Calculated properties

1. reaction 2 MoOCl3(g) + 2/3 B2H6(g) → Mo(s) + MoO2Cl2(g) + 4/3 BCl3(g) + 2 H2(g): r2SCAN+rVV10//rev-vdW-DF2 (remark: this method missed its lab check, putting depositions too far uphill) ZPE-uncorrected reaction energy (electronic energies only) -1.15 eV, ΔG$_{rxn}$ (200 °C, each gas at 1 bar) -1.93 eV, ΔG$_{rxn}$ (300 °C, each gas at 1 bar) -2.05 eV, ΔG$_{rxn}$ (400 °C, each gas at 1 bar) -2.16 eV
2. reaction Ru(CH3)Cp(CO)2(g) + chd(g) → Ru(s) + C6H6(g) + CpH(g) + 2 CO(g) + CH4(g), chd: 1,3-cyclohexadiene: RPBE//rev-vdW-DF2 (remark: this method missed its lab check, putting depositions too far uphill) ZPE-uncorrected reaction energy (electronic energies only) 0.44 eV, ΔG$_{rxn}$ (200 °C, each gas at 1 bar) -1.73 eV, ΔG$_{rxn}$ (300 °C, each gas at 1 bar) -2.14 eV, ΔG$_{rxn}$ (400 °C, each gas at 1 bar) -2.54 eV
3. reaction RhCp(CO)2(g) + 5 HCOOH(g) → Rh(s) + 12 CO(g) + 15/2 H2(g): rev-vdW-DF2 (remark: this method missed its lab check, putting depositions too far uphill) ZPE-uncorrected reaction energy (electronic energies only) 13.03 eV, ΔG$_{rxn}$ (200 °C, each gas at 1 bar) 2.00 eV, ΔG$_{rxn}$ (300 °C, each gas at 1 bar) 0.14 eV, ΔG$_{rxn}$ (400 °C, each gas at 1 bar) -1.74 eV
4. reaction Ir(MeCp)(chd)(g) → Ir(s) + chd(g) + 17/18 cyclo[C(CH2)CHCHCHCH](g) + 1/3 CH4(g), chd: 1,3-cyclohexadiene: RPBE//rev-vdW-DF2 (remark: this method missed its lab check, putting depositions too far uphill) ZPE-uncorrected reaction energy (electronic energies only) 0.21 eV, ΔG$_{rxn}$ (200 °C, each gas at 1 bar) -0.95 eV, ΔG$_{rxn}$ (300 °C, each gas at 1 bar) -1.16 eV, ΔG$_{rxn}$ (400 °C, each gas at 1 bar) -1.38 eV
5. overall reaction MoO$_2$Cl$_2$ (g) + 5SiH$_4$ (g) → MoSi$_2$ (s) + SiCl$_2$ (g) + 2SiO (g) + 10H$_2$ (g): optB88-vdW//rev-vdW-DF2 (remark: this method missed its lab check, putting depositions too far uphill) ZPE-uncorrected reaction energy (electronic energies only) 1.67 eV, ΔG$_{rxn}$ (200 °C, each gas at 1 bar) -2.59 eV, ΔG$_{rxn}$ (300 °C, each gas at 1 bar) -3.39 eV, ΔG$_{rxn}$ (400 °C, each gas at 1 bar) -4.21 eV